Within r2SCAN, SeSnTe3Zn2 (Cm, No. 8) is found to have a formation energy per atom of -0.43 eV/atom.